triclinic Mn-Ru-Ga compound Mn4Ru3Ga2 (P-1); r²SCAN; maximum local magnetic moment 3.61 Bohr magnetons; spontaneous magnetization 0.00 T; absolute value of the spin polarization at E_F 0.00 %; ferromagnetic stabilization energy relative to the lowest competing magnetic order -286 meV per magnetic atom
triclinic Mn7Sb10O18I8 (P-1); r²SCAN+U+rVV10 (remark: the magnetic order is undecided); maximum local magnetic moment 4.19 Bohr magnetons; spontaneous magnetization 0.06 T; ferromagnetic stabilization energy relative to the lowest competing magnetic order -5 meV per magnetic atom
hexagonal Ta4H3Se2S6 (P-6m2); r²SCAN; maximum local magnetic moment 0.34 Bohr magnetons; spontaneous magnetization 0.00 T; ferromagnetic stabilization energy relative to the lowest competing magnetic order -29 meV per magnetic atom
tetragonal Li2MnSiS4 (I-4); r²SCAN; maximum local magnetic moment 4.19 Bohr magnetons; spontaneous magnetization 0.00 T; ferromagnetic stabilization energy relative to the lowest competing magnetic order -6 meV per magnetic atom